Simulation summary

[DFT-PBEsol] BaMgSbH (P4/nmm): electron effective mass = 0.43 m0
[DFT-r2SCAN] monoclinic Hg2ZnCdS4 (No. 6), 2 + 2 superlattice: electron effective mass = 0.09 m0
[DFT-r2SCAN] Sr2MnZnO2S2 (P3m1): electron effective mass = 0.27 m0
[HLE17] ZnGa2Se4 (P-42m): electron effective mass = 0.19 m0
[DFT-PBEsol] monoclinic Cs2LaScCd2S6 (No. 12), 1 + 1 superlattice: electron effective mass = 1.10 m0
[DFT-HSE06] LiNbO3-type ZnSnO3 (R3c): electron effective mass = 0.23 m0
[DFT-PBEsol] monoclinic SiGeO4 (No. 4), 2 + 2 superlattice: electron effective mass = 0.56 m0
[AM05] tetragonal LiHg2InSe2S2 (No. 81), 2 + 2 superlattice: electron effective mass = 0.12 m0
[DFT-PBEsol] V2CoIrNi2Si6 (Pc), 2 + 2 superlattice (remark: doubtful: the gap is so narrow that the bands may be inverted): electron effective mass = 2.90 m0
[DFT-HSE06] orthorhombic Cd4MgHgSe4Te2 (No. 25), 1 + 1 superlattice: electron effective mass = 0.11 m0
[DFT-PBEsol] LiLuPdSi (F-43m): electron effective mass = 0.44 m0
[TM] trigonal Ge2InGaBi2Se2 (No. 156), 1 + 1 superlattice (remark: doubtful): electron effective mass = 0.56 m0
[DFT-PBEsol] rhombohedral Mg2ZrTiO6 (No. 146), 2 + 2 superlattice: electron effective mass = 4.00 m0
[DFT-PBEsol] trigonal BaGaSnH (No. 156) (remark: doubtful: the gap is so narrow that the bands may be inverted): electron effective mass = 0.02 m0
[DFT-HSE06] monoclinic Sc2SeSF2 (No. 11), 2 + 2 superlattice: electron effective mass = 0.44 m0
[vdW-DF2] tetragonal FrCsPtH2 (No. 107), 1 + 1 superlattice: electron effective mass = 0.37 m0
[DFT-PBEsol] wurtzite MgS (P63mc): electron effective mass = 0.25 m0
[DFT-HSE06] monoclinic Mg2Cd4S4TeSe (No. 8): electron effective mass = 0.19 m0
[DFT (LDA)] cubic NaCaSb (No. 216): electron effective mass = 0.58 m0
[DFT-HSE06] cubic MgVIrZn (No. 216): electron effective mass = 0.99 m0
[DFT-PBEsol] powellite (calcium molybdenum oxide): electron effective mass = 2.67 m0
[DFT-PBEsol] tetragonal zirconium oxide: electron effective mass = 0.76 m0
[SOGGA] trigonal Cs2MnCdBr6 (No. 164), 1 + 1 superlattice (remark: doubtful): electron effective mass = 2.19 m0
[DFT-r2SCAN] In3GaTeSeS2 (Pm), 1 + 1 superlattice: electron effective mass = 0.36 m0
[DFT-HSE06] CsScTe2 (R-3m): electron effective mass = 0.51 m0
[mTASK] trigonal WMoAsPBr2 (No. 156), 1 + 1 superlattice: electron effective mass = 0.64 m0
[GLLB-SC] trigonal Sn2ZnCdTe4 (No. 156), 1 + 1 superlattice: electron effective mass = 0.32 m0
[DFT-PBEsol] tetragonal Cd4SSeTe2 (No. 82): electron effective mass = 0.06 m0
[DFT-r2SCAN] orthorhombic RbAlS2 (No. 40): electron effective mass = 0.39 m0
[DFT-PBEsol] monoclinic Ga2AlInPAs3 (No. 6), 1 + 1 superlattice: electron effective mass = 0.05 m0
[HSE03] WZ gallium(III) arsenide: electron effective mass = 0.06 m0 [experiment: GaAs (phase not stated): electron mass 0.067 m_e (Γ minimum)]
[DFT-r2SCAN] tetragonal AgGaSeS (No. 115), 2 + 2 superlattice: electron effective mass = 0.12 m0